DFT results

Crystal; System; Functional; Remark; BE(Rh 3d5/2) relative to the Fermi edge with single-line experimental calibration [eV]; Rhodium 3d5/2 core-electron binding energy shift (ΔCEBE) from the same level in the substrate [eV]; Rh 3d5/2 XPS shift due to initial-state effects, measured from the substrate's own peak [eV]; Final-state component of the Rh 3d5/2 CLS (referenced to the substrate line) [eV]
clean (111) surface of rhodium; "surface Rh atom (bonded to 9 Rh, and to 2 Si of the adsorbate; 0.2 Å above the adsorbate-free surface's top heavy atom) beside reacted Si2Cl6 (split into 2 × Cl2Si (on Rh) and 2 × Cl (on Rh)), coverage 1.01 per nm²"; r2SCAN ΔSCF on r2SCAN+rVV10 geometries; "its lab check passed, but had no case like this; other products may be lower"; 307.42; 0.20; -0.23; 0.43